{"formula": "H diffusion along the Σ11 (113)[1-10] symmetric tilt grain boundary in fcc Ag", "xc": "RPBE", "remark": "the same calculation in r2SCAN missed its lab check", "E_seg relative to the most stable bulk Ag site (negative = bound) [eV]": -0.06}
{"formula": "amorphous oxide with a metal composition of In:Ga:Zn = 1:1:4", "case": "Zn atom (bonded to 4 O; 2.30 Å from the defect) at an O vacancy holding one H (charge -1; as H on metal; the missing O was bonded to 1 In and 2 Zn; nearest metals Zn at 1.6 Å, Zn at 1.8 Å, In at 1.8 Å, Zn at 2.8 Å and In at 2.9 Å)", "xc": "LAK on r²SCAN geometries", "remark": "such values missed their lab check; a learned potential made the glass; metals trap two of the electrons, and in HSE06 such forms are almost never as stable as charge +1", "C_Q(⁶⁷Zn) [MHz]": -31.2}
{"formula": "gas-phase reaction MoCp2 + SiH(OSiH3)3 → MoH(Si(OSiH3)3)Cp2", "case": "second reactant: a molecular model of a hydride; surface modeled: silica", "xc": "ωB97X-D3(BJ)", "remark": "spin-contaminated", "ΔS‡(298 K, 1 bar) relative to separated reactants on the singlet surface [J/(mol K)]": -178.8, "ZPE correction to the singlet barrier height measured from the isolated reactants [kJ mol⁻¹]": 3.0}
{"formula": "the reaction Si2H6* → SiH3SiH2* + H* on Mo(110) precovered with 6.2 I per nm²", "case": "1.12 nm² cell", "xc": "rev-vdW-DF2", "remark": "the saddle is mainly another motion than the bond's breaking; a reactant or product has no intact minimum", "Si-H separation at the saddle point for the dissociating bond [Å]": 1.56, "modulus of the imaginary harmonic frequency of the transition structure on a rigid slab [1/cm]": 39, "net Bader charge of the adsorbate at the transition state [e]": -0.10, "zero-point energy contribution to the forward activation barrier [eV]": -0.01}
{"formula": "N on Si's site near the interface of SiO2 on Si(001) (model 3)", "case": "7.3 Å from interface 1 on the Si side", "xc": "DFT (r2SCAN)", "remark": "one site in one model; the same calculation in HSE06 missed its lab check", "Fermi energy relative to the Si VBM at which charge states +1 and 0 are equally stable [eV]": 0.02, "Fermi energy relative to the Si VBM at which charge states 0 and -1 are equally stable [eV]": 0.63}
{"formula": "a Si vacancy with added 3 H near the interface of SiO2 on the polar faces of 4H-SiC", "case": "0.7 Å into the 4H-SiC from interface 1, the Si face, (0001), of 4H-SiC against SiO2", "xc": "DFT (r2SCAN)", "remark": "one site in one model; the defect moves or rebonds away from this site; includes a wider rearrangement of the stack; not checked against measurements", "E_B (positive = exothermic binding) from 3 atomic H, same charge +1 on both sides of the reaction [eV]": 9.61, "E_B (positive = exothermic binding) from 3 atomic H, same charge 0 on both sides of the reaction [eV]": 11.71, "binding energy (positive if bound) relative to 3 free H atoms (Fermi level at the VBM of 4H-SiC) [eV]": 9.24, "binding energy (positive if bound) relative to 3 free H atoms (Fermi level at mid-gap of 4H-SiC) [eV]": 11.21}
{"formula": "near-surface diffusion of atomic F into the Cu(100) slab", "case": "the most weakly bound atom of an adsorbed layer of 5.1 F atoms/nm² (3 per cell), with the others left on the surface, from its most stable site on the surface to that 2.15 to 4.3 Å deep", "xc": "RPBE + harmonic transition-state theory on rescaled rev-vdW-DF2 geometries and vibrations", "remark": "not checked against measurements; a lower route may have been missed; the saddle leads to a state with another adatom moved", "log₁₀ rate constant (s⁻¹) at 200 °C": -20.3, "log₁₀ rate constant (s⁻¹) at 300 °C": -14.6, "log₁₀ rate constant (s⁻¹) at 400 °C": -10.6}
{"formula": "HZO (HfZrO₄)", "sg": "Pc, monoclinic", "case": "scandium-silicon pair (Sc_Hf–Si_Hf), polar orthorhombic phase, Hf and Zr in alternate (001) planes, charge -1, C1 symmetry, atom: the defect's Si, with 4 O as neighbours", "xc": "DFT (r2SCAN)", "remark": "the structure may be metastable in r2SCAN", "ω_E (stiffest axis, all other atoms clamped) [1/cm]": 629, "single-atom vibrational frequency along the axis of intermediate stiffness with all other atoms frozen [1/cm]": 595, "single-atom vibrational frequency in the softest direction with all other atoms frozen [1/cm]": 503}